DFT results

| Compound | Space group | Method | Bulk modulus [GPa] |
|---|---|---|---|
| Na2TlInSeS3 | R3m | r2SCAN | 47 |
| Co2(SeO3)(TeO3) | R3 | r²SCAN+U+rVV10 | 45 |
| YBiAl2O6 | Pmc2_1 | r2SCAN | 200 |
| KCu2SiSe4 | I-42m | r²SCAN+rVV10 | 49 |
| Ac2TeSe2 | I-42d | r2SCAN | 47 |
| Y2Ni2Cd | P4/mbm | PBEsol | 88 |
| CsHf4Ti2Si10Te2 | P-4m2 | r²SCAN+rVV10 | 98 |
| Zr3Nb8C7 | P-3m1 | r2SCAN | 228 |
| BaRuO4 | Pna2_1 | r2SCAN | 51 |
| ZrTa2C2 | R-3m | r2SCAN | 252 |
| BeCN2 | P-3c1 | r2SCAN | 126 |
| Mo13N18 | P-62m | r2SCAN | 326 |
| Th2CAs | R-3m | r²SCAN+rVV10 | 129 |
| La2InAlO6 | P2_1/c | r2SCAN | 173 |
| Ba3LaY8O16 | Pmn2_1 | r2SCAN | 126 |
| NaSn2As3 | Cmc2_1 | r²SCAN+rVV10 | 20 |
| Gd2Hf3 | Cmcm | r2SCAN | 60 |
| Ta4Ga2C3 | P63/mmc | r2SCAN | 218 |
| LuNiSn | Pnma | r2SCAN | 105 |
| CsTi3Bi4Se | P6/mmm | r²SCAN+rVV10 | 32 |
| La2SnO | P3_121 | r2SCAN | 60 |
| Ta2FeCoSiSb | Pmn2_1 | r²SCAN+rVV10 | 205 |
| BaSrCa5Bi2SiO6 | Amm2 | r2SCAN | 53 |
| ScTi2O5 | Cc | r²SCAN+U | 187 |